BaAu2AgGa [I-4m2], (100) surface, 4.4 Å film by r²SCAN → average DOS within approximately ±0.2 eV of the Fermi level 0.397 states/eV per atom
Ag4In4Te7Se [P1] by r²SCAN (remark: doubtful: the gap is so narrow that the bands may be inverted) → reciprocal of the direction-averaged inverse hole effective mass 0.204 m₀
Ba2 Ga4 Pd3 Sn1 [#21], neutral Pd vacancy (5-fold site), 30-atom supercell by GGA-PBEsol → average DOS within approximately ±0.4 eV of the Fermi level 0.517 states/eV per atom
Al1 Mg1 Ru4 Sc2 [#123], neutral Mg vacancy, 32 atoms per supercell, pure elements as reference by r2SCAN-L (remark: doubtful: it includes the strain energy of another functional's geometry) → formation energy 3.10 eV
Co2NiAl3 [P3m1], (11-20) surface, 5.4 Å film by GGA-PBEsol → theoretical VBM–CBM gap 0.00 eV
Be1 Mg1 Te4 Zn2 [#156] by GGA-PBEsol → reciprocal of the direction-averaged inverse hole effective mass 0.320 m₀, VRH shear modulus G 20.64 GPa, polycrystalline Young's modulus (Hill) 54.07 GPa, single-crystal elastic constant C11 76.24 GPa, single-crystal elastic constant C12 33.53 GPa
As1 Cr1 Pd1(010) surface [#62], 7.5-Å-thick slab by r2SCAN+rVV10 → WF 4.69 eV
As2 Cu1 Mg2 O8(001) surface [#2], 6.2-Å-thick slab by SevenNet-l3i5 (machine-learned potential) → surface energy 0.33 J/m²